Computed values

Task: estimate the r2SCAN+rVV10 result for CAuClSe (Cmcm) (-0.5% biaxial strain in the (010) plane).
Answer: m_e* 0.83 mₑ